Calculated properties

DFT-PBE predicts that Al2InN3 (P-3m1) (-1% biaxial strain parallel to (0001)) has an energy relative to the unstrained cell of 3.564 meV/atom and a mean in-plane stress, positive in tension of -5.632 GPa.